First-principles data

Q: What does dielectric-dependent r2SCAN hybrid on r2SCAN geometries give for B on C's site at the C core of the Frank partial of vacancy type in SiC (P63mc) (4H polytype, Burgers vector 1/4[0001], line along ⟨11-20⟩, fault plane (0001), lowest core structure found, one defect per 12.3 Å of line) (remark: the same calculation in r2SCAN missed its lab check in Si)?
A: The defect–dislocation binding energy at midgap E$_F$, q = 0 at the core and q = -1 in the bulk, positive for attraction is 2.30 eV.

Task: estimate the RPBE//r2SCAN+rVV10 result for the etch step (*O)SiF3 + H2O(g) → *OH + SiF3(OH)(g) (H2O breaking the last Si-O back bond; once the site has reacted with 2 HF) on amorphous SiO$_2$ slab with an areal density of 4.1 OH per nm² (initial bond lengths at one Si site: Si–F 1.56, 1.57, 1.57 Å, Si–O 1.60 Å, cell area 1.45 nm²) (remark: not checked against measurements; a better way to the gas may need less; one patch of a glass that a learned potential made; one site of one small amorphous model; the surface is metastable, as it has a lower form).
Answer: energy of the desorbed gaseous product relative to its adsorbed state 0.03 eV